Simulation summary

LiBiO2(OH)2 (C2/m) by HSE06 => theoretical min. direct gap 2.99 eV
PbTeO4 (C2/c) by HSE06 => theoretical min. direct gap 3.28 eV, theoretical SOC-corrected band gap 3.12 eV
MgAl2O4 (P213) by HSE06 => theoretical min. direct gap 6.76 eV
TlLaMgWO6 (P21/m) by HSE06 => theoretical min. direct gap 3.83 eV, theoretical SOC-corrected band gap 3.44 eV, ρ_calc 8.36 g/cm3, energy relative to the most stable decomposition products 39 meV per atom
CdZnF4 (I41/a) by HSE06 => theoretical min. direct gap 5.96 eV, theoretical SOC-corrected band gap 5.87 eV
LiAlSi2N4 (Pc) by HSE06 => theoretical min. direct gap 6.30 eV
BaAg2GeSeS3 (Cm) by HSE06 => theoretical min. direct gap 1.97 eV, theoretical SOC-corrected band gap 1.46 eV
Gd2UO6 (P-3m1) by HSE06 => theoretical min. direct gap 3.78 eV, ρ_calc 9.15 g/cm3, energy relative to the most stable decomposition products -34 meV per atom